First-principles data

When YHf4C5 (I4/m, #87) is calculated with r²SCAN, the net magnetization is 0.0 μB per atom. When Cu2CrF9 (C2/c, #15) is calculated with r²SCAN+U, the net magnetization is 0.0 μB per atom. When RbAgCdTe2 (I-4m2, #119) is calculated with HSEsol, the net magnetization is 0.0 μB per atom. We ran r²SCAN+rVV10 on chalcopyrite CuBSe2 and found that its net magnetization is 0.0 μB per atom. We ran r²SCAN on NiTaReO6 (P42nm, #102) and found that its net magnetization is 0.0 μB per atom. We ran r²SCANh on Li5YO4 (C2/m) and found that its net magnetization is 0.0 μB per atom. We ran r²SCAN on Ti6AlGe (Amm2) and found that its net magnetization is 0.0 μB per atom. When Li7BiO6 (R3, #146) is calculated with r²SCAN, the net magnetization is 0.0 μB per atom. We ran r²SCAN+rVV10 on HgGeF6 (R-3) and found that its net magnetization is 0.0 μB per atom. We ran r²SCAN+rVV10 on K2PtBi2 (P4/mbm, #127) and found that its net magnetization is 0.0 μB per atom. When KNiO2 (P2/m, #10) is calculated with r²SCAN+rVV10, the net magnetization is 0.0 μB per atom. We ran HSE06 on CsAuTe (Pmma, #51) and found that its net magnetization is 0.0 μB per atom. When La3RuIn (Pm-3m, #221) is calculated with r²SCAN, the net magnetization is 0.0 μB per atom. We ran r²SCAN+rVV10 on rubidium aluminate (Fd-3m, #227) and found that its net magnetization is 0.0 μB per atom. When KLi2Be3P3 (P21/m, #11) is calculated with r²SCAN+rVV10, the net magnetization is 0.0 μB per atom. When LiCuO2 (Imm2, #44) is calculated with r²SCAN+rVV10, the net magnetization is 0.0 μB per atom.